Computed values

According to r²SCAN+D3(BJ), neutral Ga on the Al site in Zr2Pd2Cu2GaAl (space group P-4m2) (32-atom cell, from the pure elements) has an energy of formation of 0.23 eV. According to optB88-vdW, a neutral Pb-site vacancy (next to 1 S, 4 Se and 1 Te) in Pb4S2SeTe (space group Pm) (32-atom cell, from the pure elements) has an energy of formation of 2.50 eV.